Bi3Pd2Sr2, (100) slab, about 11 Å thick (on the ordered crystal's own axes), with P for the outermost Bi by HSE06 → calculated band gap 0.00 eV
Ti2Br5I in Amm2, #38 by HSE12s → calculated band gap 1.50 eV
Co2HfP2 in P-3m1, #164 by r2SCAN+rVV10 → volume 13.6 Å³/atom
PdCo4Fe3B8 in P1, #1 by PET-OMat-S (machine-learned potential) → bulk modulus 270 GPa
MoWS3Se in P-6m2, #187, vanadium substituting for tungsten (site 2 of 2), 1 in 6 by PBEsol (remark: doubtful) → net spin moment of the cell 0.187 μB, largest spin moment on one atom 0.091 μB
CaSrBa2Te4 in P2/m, #10, bismuth substituting for tellurium (Bi_{Te}) (next to 3 Ba, 2 Ca and 1 Sr), 1 in 16 by vdW-DF-C09 → net spin moment of the cell 0.998 μB, largest spin moment on one atom 0.584 μB
GaIr4La2As3 in P-4m2, #115, neutral iridium-on-lanthanum antisite (Ir_{La}), 30-atom cell, from the pure elements by PBEsol → formation energy 5.33 eV
Al2Se3 in P3m1, #156 by r2SCAN+D3(BJ) → formation energy -0.98 eV/atom [observed: Al2Se3 (phase not stated): formation enthalpy -135 kcal/mol (298 K)]
YMnGe in Pnma by PBEsol → density of states within about 0.4 eV of the Fermi level 0.794 states/eV per atom, largest spin moment on one atom 3.075 μB
BaRuCoO5 in C2/c by PBEsol (remark: doubtful: the moment doesn't fit the electron count, so bands are partly filled on this k-mesh) → density of states within about 0.4 eV of the Fermi level 0.540 states/eV per atom, spin polarisation near the Fermi level -19.77 %, largest spin moment on one atom 2.175 μB
PtFeTa4 in P4/mcc, #124, neutral platinum vacancy defect (Vac_{Pt}), 24-atom cell by PBEsol → density of states within about 0.4 eV of the Fermi level 1.010 states/eV per atom
pyrite-type GeN2, carbon substituting for germanium (C_{Ge}), 1 in 16 by LDA → substitution energy 5.61 eV
Np2Pd2In in P4/mbm, (100) surface, 3.8 Å film by PBEsol (remark: not the ground state) → magnetic moment 1.80 μB/atom
SrZnB2O5 in C2, neutral B vacancy, 27-atom cell by HSE06 → calculated gap between filled and empty levels 2.587 eV, net spin moment of the cell 1 μB, largest spin moment on one atom 0.515 μB
Ga2V3N in P4_132, #213 by AM05 → density of states within about 0.4 eV of the Fermi level 0.649 states/eV per atom
Ga2SrB2O7 in R32, #155, germanium substituting for gallium (Ge_{Ga}), 12.5% Ge by r2SCAN → net spin moment of the cell 1 μB, largest spin moment on one atom 0.161 μB